Calculated properties

According to DD-RSH-CAM, an Er_{Al} center in luzonite Ga3AlAs4 (atomically ordered alloy) has a closest erbium–arsenic distance, charge state 0 of 2.70 Å and an off-centre displacement of the Er atom at charge 0 of 0.04 Å.